Simulation summary

formula, symmetry, system, functional, remark, surface formation energy [J m-2]
BaSiF6, Fm-3m, "(110) surface, 6.0 Å film", hybrid DFT (HSE06), -, 0.4
LaCO, C2/m, "(010) face, slab thickness = 5.9 Å", DFT (r2SCAN), -, 0.9
ordered LaP₀.₈As₀.₂, Immm, "(001) face, slab thickness = 10.6 Å", DFT (r2SCAN), -, 1.3
BaPdIn, C2/m, "(001) face, slab thickness = 22.8 Å", hybrid DFT (HSE06), doubtful: it includes the strain energy of another functional's geometry, 0.4
Hf₆In₅Sb, Cmmm, "(010) face, slab thickness = 6.6 Å", DFT (PBEsol), -, 1.4
InSnSb, P3m1, "(112̄0) face, slab thickness = 6.4 Å", r²SCAN+SOC, doubtful: it includes the strain energy of another functional's geometry, 0.4
Al₃B₂P₄As, Cm, "(010) face, slab thickness = 3.6 Å", PET-MAD-S 1.6 (machine-learned potential), -, 0.7
Rh₅In₆, Immm, "(001) face, slab thickness = 13.6 Å", PET-MAD-S 1.6 (machine-learned potential), -, 1.2